GGA-PBEsol gives Sr2ScTaO6 (space group C2/m) a CBM effective mass of 0.67 m_e.

LDA predicts that ordered InP0.5As0.5 (space group P-4m2) has a density ρ of 5.366 g cm⁻³, a mean NN distance of 2.551 Å, a cell parameter a of 4.187 Å, a c lattice constant of 5.923 Å and a ⟨dNN⟩ (In site, 4-fold coordination) of 2.565 Å.

MACE-MPA-0 (machine-learned potential) predicts that Pd2CoPtGe4 (space group Pm) has an incompressibility of 135 GPa.

GGA-PBEsol predicts that Ta2In3 (space group P4/m) has a density ρ of 12.02 g cm⁻³, a mean NN distance of 2.872 Å, a cell parameter a of 6.574 Å, a c lattice constant of 4.515 Å and a ⟨dNN⟩ (In site, 12-fold coordination) of 3.030 Å.

revTPSS gives ordered Hf0.5Zr0.5GeO4 (space group I-4) a volume of 10.6 Å3/atom.

GGA-PBEsol gives Ru3Co2Ni3 (space group P-4m2) a volume of 11.5 Å3/atom.

LDA gives NiSi2 (space group Fm-3m) (-0.8% biaxial strain in the (110) plane) (remark: doubtful) a strain along the (110) plane normal of 0.824 %.

GGA-PBEsol gives NbWO4 (space group I-4m2) (+2.25% uniaxial strain along [100]) a calculated band gap Eg of 0.00 eV.

SevenNet-l3i5 (machine-learned potential) gives LaLuO3 (space group P3m1) a lowest zone-center optical phonon frequency (negative if imaginary) of 89.51 cm^-1.

GGA-PBE predicts that Ag6ZnSi (space group Pmm2) has a cell parameter a of 2.950 Å, a b lattice parameter of 9.141 Å, a c lattice constant of 5.074 Å, a density ρ of 8.988 g cm⁻³, a mean NN distance of 2.784 Å and a minimum first-shell distance around Zn of 2.745 Å.

GGA-PBE gives InGaAlN3 (space group P3m1) (+0.75% biaxial strain in the (11-20) plane) (remark: without LO-TO splitting) a maximum zone-center phonon frequency (no LO-TO splitting) of 614 cm^-1.

PET-MAD-S 1.6 (machine-learned potential) predicts that ordered TlCl0.5Br0.5 (space group P4/mmm) has an incompressibility of 23 GPa.

GGA-PBEsol predicts that CdPbTe2 (space group P3m1) (on the lattice of CdHgTe2) has a mean NN distance of 2.761 Å and a ⟨dNN⟩ (Pb site, 4-fold coordination) of 2.960 Å.

PET-OMAD-S (machine-learned potential) predicts that InGa5N6 (space group Cm) (+3% biaxial strain in the (001) plane) has a volume of 12.4 Å3/atom.

PW91 predicts that Li2TiWO6 (space group R3) has a C13 of 21.93 GPa, a C33 of 124.0 GPa, a C44 of 27.12 GPa, a Poisson's ratio (Voigt–Reuss–Hill average) of 0.277, an aggregate compressional wave velocity VP of 5.331 km/s and a vt (polycrystal) of 2.962 km/s.

GGA-PBEsol gives hexagonal-diamond Ge (+1.2% biaxial strain in the (0001) plane) a lowest zone-center optical phonon frequency (negative if imaginary) of 50.74 cm^-1.